Calculated properties

LAK on r²SCAN geometries gives a Ga atom (bonded to 4 O; 3.59 Å from the defect) at an O vacancy holding one H (charge -1; as H on metal; the missing O was bonded to 3 Ga; nearest metals Ga at 1.1 Å, Ga at 1.6 Å, Ga at 2.5 Å, Ga at 3.1 Å and Ga at 3.4 Å) in amorphous-phase Ga$_2$O$_3$ (remark: such values missed their lab check; a learned potential made the glass; metals trap two of the electrons, and in HSE06 such forms are almost never as stable as charge +1) a gallium-71 quadrupolar coupling C_Q of 16.4 MHz.

HSE06 on r²SCAN geometries gives a Ga atom (neighbours O at 1.86, 1.89 and 1.89 Å; H at 1.53 Å; nearest metal In at 3.00 Å; 1.53 Å from the defect) at an O vacancy holding two H (charge 0; as two H on metals; the missing O was bonded to 1 In and 2 Ga; nearest metals Ga at 1.8 Å, In at 2.2 Å, Ga at 2.5 Å, Ga at 2.9 Å and Ga at 3.5 Å) in amorphous In-Ga oxide (In:Ga = 3:1) (remark: such values missed their lab check; a learned potential made the glass) a gallium-71 quadrupolar coupling C_Q of -34.1 MHz and an asymmetry parameter of the nuclear quadrupole interaction of 0.24.

r²SCAN gives a Ga atom (neighbours O at 1.80, 1.84 and 1.87 Å; H at 1.72 Å; nearest metal In at 3.15 Å; 1.72 Å from the defect) at an O vacancy holding one H (charge -1; as H on metal; the missing O was bonded to 2 In, 1 Ga and 1 Zn; nearest metals Zn at 1.9 Å, Ga at 2.0 Å, In at 2.6 Å, In at 2.8 Å and Ga at 3.2 Å) in amorphous InGaZnO$_4$ with a low mass density of 5.53 g cm⁻³ (remark: such values missed their lab check; a learned potential made the glass; metals trap two of the electrons, and in HSE06 such forms are almost never as stable as charge +1) a gallium-71 quadrupolar coupling C_Q of -23.7 MHz and an asymmetry parameter of the nuclear quadrupole interaction of 0.63.

r²SCAN predicts that a Ga atom (bonded to 5 O at 1.88 to 2.09 Å) in amorphous phase of In-Ga-Zn-O with 2:2:1 cation stoichiometry (quenched, defect-free, sample ID 1) (remark: such values missed their lab check; a learned potential made the glass) has a gallium-71 quadrupolar coupling C_Q of -6.5 MHz and an asymmetry parameter of the nuclear quadrupole interaction of 0.42.

r²SCAN predicts that a Ga atom (bonded to 4 O; 2.66 Å from the defect) at interstitial H (charge -1; as a hydroxyl; nearest metals Zn at 2.4 Å, Zn at 2.6 Å, Zn at 2.6 Å, Ga at 2.7 Å and In at 2.7 Å) in amorphous In-Ga-Zn oxide (In:Ga:Zn = 1:1:4) (remark: such values missed their lab check; a learned potential made the glass; the structure isn't a minimum in HSE06; it may ionize in a larger cell; metals trap two of the electrons, and in HSE06 such forms are almost never as stable as charge +1; the sign means little, as η is near 1) has a gallium-71 quadrupolar coupling C_Q of -10.8 MHz and an asymmetry parameter of the nuclear quadrupole interaction of 0.92.

LAK on r²SCAN geometries gives a Ga atom (bonded to 4 O; 3.77 Å from the defect) at interstitial H (charge -1; as a hydroxyl; nearest metals Zn at 2.5 Å, Zn at 2.6 Å, Zn at 2.6 Å, In at 2.9 Å and In at 2.9 Å) in amorphous phase of In-Ga-Zn-O with 5:1:3 cation stoichiometry (remark: such values missed their lab check; a learned potential made the glass; metals trap two of the electrons, and in HSE06 such forms are almost never as stable as charge +1; includes a lasting rearrangement of the glass) a gallium-71 quadrupolar coupling C_Q of -3.7 MHz.

r²SCAN with semicore states gives a Ga atom (bonded to 6 O at 1.87 to 2.24 Å) in amorphous phase of In-Ga-Zn-O with 2:1:1 cation stoichiometry (quenched, defect-free, sample ID 1) (remark: such values missed their lab check; a learned potential made the glass) a gallium-71 quadrupolar coupling C_Q of 8.9 MHz.

HSE06 on r²SCAN geometries predicts that a Ga atom (bonded to 4 O; 3.58 Å from the defect) at an O vacancy (charge +2; the missing O was bonded to 2 In and 2 Ga; nearest metals In at 2.1 Å, Ga at 2.4 Å, Ga at 2.5 Å, In at 2.5 Å and Ga at 3.6 Å) in amorphous In-Ga oxide (In:Ga = 1:2) (remark: such values missed their lab check; a learned potential made the glass) has a gallium-71 quadrupolar coupling C_Q of 15.9 MHz.

LAK on r²SCAN geometries predicts that a Ga atom (bonded to 4 O; to 5 O without the defect; 2.18 Å from the defect) at an O vacancy (charge 0; the missing O was bonded to 3 Ga; nearest metals Ga at 1.5 Å, Ga at 1.6 Å, Ga at 2.2 Å, Ga at 3.4 Å and Ga at 3.7 Å) in amorphous oxide of Ga and Zn in the atomic ratio 5:1 (remark: such values missed their lab check; a learned potential made the glass) has a gallium-71 quadrupolar coupling C_Q of 22.4 MHz.

HSE06 on r²SCAN geometries predicts that a Ga atom (bonded to 4 O; 3.23 Å from the defect) at interstitial H (charge -1; as a hydroxyl; nearest metals Ga at 2.4 Å, Ga at 2.4 Å, Ga at 2.6 Å, In at 2.9 Å and In at 3.1 Å) in amorphous oxide of In and Ga in the atomic ratio 1:1 (remark: such values missed their lab check; a learned potential made the glass; it may ionize in a larger cell; metals trap two of the electrons, and in HSE06 such forms are almost never as stable as charge +1; includes a lasting rearrangement of the glass) has a gallium-71 quadrupolar coupling C_Q of 42.8 MHz.

HSE06 on r²SCAN geometries predicts that a Ga atom (bonded to 4 O; 3.04 Å from the defect) at an O vacancy (charge +2; the missing O was bonded to 1 In and 3 Ga; nearest metals Ga at 2.2 Å, In at 2.3 Å, Ga at 2.5 Å, Ga at 2.6 Å and Ga at 3.0 Å) in amorphous phase of In-Ga-Zn-O with 1:3:2 cation stoichiometry (remark: such values missed their lab check; a learned potential made the glass) has a gallium-71 quadrupolar coupling C_Q of 12.9 MHz.

LAK on r²SCAN geometries predicts that a Ga atom (neighbours O at 1.83, 1.88 and 1.95 Å; H at 1.57 and 1.98 Å; nearest metal Zn at 3.02 Å; 1.57 Å from the defect) at an O vacancy holding two H (charge 0; as two H on metals; the missing O was bonded to 3 Ga; nearest metals Ga at 1.8 Å, Ga at 2.0 Å, Ga at 2.4 Å, Ga at 2.8 Å and Zn at 3.2 Å) in amorphous phase of In-Ga-Zn-O with 1:4:1 cation stoichiometry (remark: such values missed their lab check; a learned potential made the glass) has a gallium-71 quadrupolar coupling C_Q of -19.6 MHz and an asymmetry parameter of the nuclear quadrupole interaction of 0.80.

LAK on r²SCAN geometries predicts that a Ga atom (bonded to 4 O; 3.12 Å from the defect) at an O vacancy holding one H (charge +1; as H on metal; the missing O was bonded to 2 Ga and 1 Zn; nearest metals Ga at 1.8 Å, Zn at 2.3 Å, Ga at 2.3 Å, Zn at 3.1 Å and Ga at 3.1 Å) in amorphous phase of In-Ga-Zn-O with 1:3:6 cation stoichiometry (remark: such values missed their lab check; a learned potential made the glass) has a gallium-71 quadrupolar coupling C_Q of -13.4 MHz.

HSE06 on r²SCAN geometries predicts that a Ga atom (bonded to 4 O; 2.57 Å from the defect) at interstitial H (charge -1; as H on metal; nearest metals Ga at 1.6 Å, Ga at 2.6 Å, Ga at 3.1 Å, Ga at 3.2 Å and Ga at 3.3 Å) in amorphous oxide of In and Ga in the atomic ratio 1:5 (remark: such values missed their lab check; a learned potential made the glass; usually not the lowest form at this charge) has a gallium-71 quadrupolar coupling C_Q of 8.9 MHz.

LAK on r²SCAN geometries predicts that a Ga atom (bonded to 4 O at 1.80 to 1.87 Å) (the higher in coupling of 2 such) in amorphous Ga-Zn oxide (Ga:Zn = 2:1) (defect-free, quenched sample 1) (remark: such values missed their lab check; a learned potential made the glass) has a gallium-71 quadrupolar coupling C_Q of 16.1 MHz.

HSE06 on r²SCAN geometries predicts that a Ga atom (bonded to 4 O at 1.81 to 1.92 Å) in amorphous phase of In-Ga-Zn-O with 4:2:3 cation stoichiometry (quenched, defect-free, sample ID 3) (remark: such values missed their lab check; a learned potential made the glass) has a gallium-71 quadrupolar coupling C_Q of 17.1 MHz.

r²SCAN gives a Ga atom (bonded to 4 O at 1.81 to 1.91 Å) (the higher in coupling of 2 such) in amorphous oxide of In and Ga in the atomic ratio 2:1 (quenched, defect-free, sample ID 1) (remark: such values missed their lab check; a learned potential made the glass) a gallium-71 quadrupolar coupling C_Q of 19.8 MHz and an asymmetry parameter of the nuclear quadrupole interaction of 0.58.

r²SCAN gives a Ga atom (bonded to 4 O; 3.57 Å from the defect) at an O vacancy (charge +2; the missing O was bonded to 1 In, 2 Ga and 1 Zn; nearest metals Ga at 2.4 Å, Zn at 2.5 Å, In at 2.5 Å, Ga at 2.8 Å and Ga at 3.6 Å) in amorphous In-Ga-Zn oxide (In:Ga:Zn = 1:2:1) (remark: such values missed their lab check; a learned potential made the glass) a gallium-71 quadrupolar coupling C_Q of 11.1 MHz and an asymmetry parameter of the nuclear quadrupole interaction of 0.70.

LAK on r²SCAN geometries predicts that a Ga atom (neighbours O at 1.86, 1.86 and 1.87 Å; H at 1.59 Å; nearest metal In at 3.06 Å; 1.59 Å from the defect) at an O vacancy holding one H (charge -1; as H on metal; the missing O was bonded to 1 In, 1 Ga and 1 Zn; nearest metals Ga at 1.6 Å, In at 2.2 Å, Zn at 2.9 Å, In at 3.3 Å and In at 3.5 Å) in amorphous phase of In-Ga-Zn-O with 5:1:6 cation stoichiometry (remark: such values missed their lab check; a learned potential made the glass; it may ionize in a larger cell; metals trap two of the electrons, and in HSE06 such forms are almost never as stable as charge +1) has a gallium-71 quadrupolar coupling C_Q of -15.3 MHz and an asymmetry parameter of the nuclear quadrupole interaction of 0.60.

r²SCAN predicts that a Ga atom (bonded to 5 O; 2.50 Å from the defect) at an O vacancy holding two H (charge +2; as one H on metal and a hydroxyl; the missing O was bonded to 2 In and 1 Zn; nearest metals In at 1.9 Å, Zn at 2.3 Å, In at 2.6 Å, Ga at 2.9 Å and Ga at 3.3 Å) in amorphous phase of In-Ga-Zn-O with 3:2:1 cation stoichiometry (remark: such values missed their lab check; a learned potential made the glass) has a gallium-71 quadrupolar coupling C_Q of 17.7 MHz and an asymmetry parameter of the nuclear quadrupole interaction of 0.16.

HSE06 on r²SCAN geometries gives a Ga atom (bonded to 5 O at 1.89 to 2.02 Å) in amorphous phase of In-Ga-Zn-O with 1:1:2 cation stoichiometry (quenched, defect-free, sample ID 4) (remark: such values missed their lab check; a learned potential made the glass) a gallium-71 quadrupolar coupling C_Q of -24.5 MHz.